crystal & symmetry & theory & remark & result \\
\hline
CdSc2O4 & Pnma & an independent-particle absorption spectrum (r²SCAN, shifted to HSE06's gap) & - & birefringence at 589 nm, if that lies below the direct gap 0.057; refractive index at 589 nm, if that lies below the direct gap 2.14; calculated height of the onset of absorption above the band gap 0.19 eV; birefringence at 589 nm 0.057; refractive index at 589 nm 2.14 \\
Sn$_{23}$O$_{44}$ & No. 12 & r²SCAN with independent particles and G0W0's gap, at 589 nm & - & birefringence at 589 nm, if that lies below the direct gap 0.127; refractive index at 589 nm, if that lies below the direct gap 2.02 \\
SrTb2S4 & Pnma & r²SCAN+rVV10 with independent particles and HSE06's gap, at 589 nm & 4f levels left out & birefringence at 589 nm, if that lies below the direct gap 0.061; refractive index at 589 nm, if that lies below the direct gap 2.49 \\
BN & F-43m & r²SCAN with independent particles and HSE06's gap, at 589 nm & - & birefringence at 589 nm, if that lies below the direct gap 0.000; refractive index at 589 nm, if that lies below the direct gap 2.06 \\
Hf$_{3}$O$_{3}$N$_{2}$ & No. 166 & r²SCAN with independent particles and G0W0's gap, at 589 nm & - & birefringence at 589 nm, if that lies below the direct gap 0.072; refractive index at 589 nm, if that lies below the direct gap 2.48 \\
β-magnesium molybdate & No. 12 & r²SCAN with independent particles and HSE06's gap, at 589 nm & - & birefringence at 589 nm, if that lies below the direct gap 0.037; refractive index at 589 nm, if that lies below the direct gap 1.98 \\
GaO & Pbca & r²SCAN with independent particles and HSE06's gap, at 589 nm & - & birefringence at 589 nm, if that lies below the direct gap 0.180; refractive index at 589 nm, if that lies below the direct gap 2.06 \\
orthorhombic calcium hafnate & No. 62 & r²SCAN with independent particles and HSE06's gap, at 589 nm & - & birefringence at 589 nm, if that lies below the direct gap 0.016; refractive index at 589 nm, if that lies below the direct gap 1.99 \\
LiCuB3N3I2 & P2 & r²SCAN+rVV10 with independent particles and HSE06's gap, at 589 nm & - & birefringence at 589 nm, if that lies below the direct gap 0.131; refractive index at 589 nm, if that lies below the direct gap 2.00 \\
Mg$_{3}$As$_{2}$I$_{12}$ & No. 10 & r²SCAN with independent particles and HSE06's gap, at 589 nm & - & birefringence at 589 nm, if that lies below the direct gap 0.229; refractive index at 589 nm, if that lies below the direct gap 2.54 \\
ZrBa$_{2}$TeO$_{6}$ & No. 225 & r²SCAN with independent particles and HSE06's gap, at 589 nm & - & birefringence at 589 nm, if that lies below the direct gap 0.000; refractive index at 589 nm, if that lies below the direct gap 2.39 \\
Dy2S3 & R-3c & r²SCAN with independent particles and G0W0's gap, at 589 nm & 4f levels left out & birefringence at 589 nm, if that lies below the direct gap 0.036; refractive index at 589 nm, if that lies below the direct gap 2.35 \\